PET-OMAD-S (machine-learned potential) predicts that Cu₂InGaS₄ in #82 (-1.5% [110] uniaxial strain) has a frequency of the lowest Γ-point optical mode (negative values denote imaginary frequencies) of 67.82 cm^-1.